Computed values

CH3I on the mixed cobalt/silicon-terminated CoSi2 (110) surface by rev-vdW-DF2 → vibrational zero-point energy change accompanying adsorption 0.02 eV, net Bader charge of the adsorbate 0.13 e, ΔWF on adsorption, 1.21 nm² per adsorbate -0.64 eV, highest adsorbate normal-mode frequency (harmonic approximation) 3103 cm-1
CH3NH2 on the mixed aluminum/nickel-terminated NiAl (110) surface by rev-vdW-DF2 → vibrational zero-point energy change accompanying adsorption 0.08 eV, net Bader charge of the adsorbate -0.07 e, ΔWF on adsorption, 0.94 nm² per adsorbate -1.06 eV, highest adsorbate normal-mode frequency (harmonic approximation) 3356 cm-1
RuOF on Ru(0001) by rev-vdW-DF2 → vibrational zero-point energy change accompanying adsorption 0.04 eV, net Bader charge of the adsorbate -0.54 e, ΔWF on adsorption, 1.02 nm² per adsorbate 0.39 eV, highest adsorbate normal-mode frequency (harmonic approximation) 654 cm-1
CH3CHCH2 adsorbed on Si-terminated MnP-type RhSi(011) (axes b < a < c) by rev-vdW-DF2 → vibrational zero-point energy change accompanying adsorption 0.05 eV, net Bader charge of the adsorbate -1.15 e, ΔWF on adsorption, 1.58 nm² per adsorbate -0.15 eV, highest adsorbate normal-mode frequency (harmonic approximation) 2985 cm-1
C6H6 on Si-terminated Mo3Si(110) by rev-vdW-DF2 → vibrational zero-point energy change accompanying adsorption 0.02 eV, net Bader charge of the adsorbate 0.02 e, ΔWF on adsorption, 1.35 nm² per adsorbate -0.32 eV, highest adsorbate normal-mode frequency (harmonic approximation) 3100 cm-1
SiCl3I on Si-terminated h-MoSi2(10-11) by rev-vdW-DF2 → vibrational zero-point energy change accompanying adsorption 0.02 eV, net Bader charge of the adsorbate -0.01 e, ΔWF on adsorption, 1.07 nm² per adsorbate -0.18 eV, highest adsorbate normal-mode frequency (harmonic approximation) 581 cm-1
CH2CO on Rh(211) by rev-vdW-DF2 → vibrational zero-point energy change accompanying adsorption 0.06 eV, net Bader charge of the adsorbate -0.60 e, ΔWF on adsorption, 1.07 nm² per adsorbate -0.11 eV, highest adsorbate normal-mode frequency (harmonic approximation) 2994 cm-1
CH3 on Al-terminated γ-TiAl(110) by rev-vdW-DF2 → vibrational zero-point energy change accompanying adsorption 0.12 eV, net Bader charge of the adsorbate -0.73 e, ΔWF on adsorption, 1.37 nm² per adsorbate 0.15 eV, highest adsorbate normal-mode frequency (harmonic approximation) 2998 cm-1